Simulation summary

| formula | symmetry | case | method | remark | energy of H2O's fragments side by side in r2SCAN [eV] |
|---|---|---|---|---|---|
| Au2Os2TiHf2(001) | I4/mmm | - | r²SCAN | on (001), O next to Au, H to Au and Hf | 0.88 |
| Al2Ni3Ge(001) | P4/mmm | - | r²SCAN | on (001), O next to Ge, H to Ni | -0.11 |
| NiCo9Fe5Si5(010) | Imm2 | - | r²SCAN | on the FeCo2Si side of (010), next to Co and Fe | -0.79 |
| CoNiPt2 | P4/mmm | (102) surface | r²SCAN | on (102), O next to Ni, H to Co and Pt | -0.59 |
| NbHfC2(001) | P4/nmm | - | r²SCAN | on (001), O next to Nb, H to C | -0.50 |
| Ta6Au5C4 | P-3m1 | (0001) surface | r²SCAN | on (0001), next to Au | 0.93 |
| Ta2HgC | P-3m1 | (0001) surface | r²SCAN | on (0001), next to Hg | 1.01 |
| Pt9Co4Fe2Sc(114) | P4/mmm | - | r²SCAN | on (114), O next to Sc, H to Pt | -1.28 |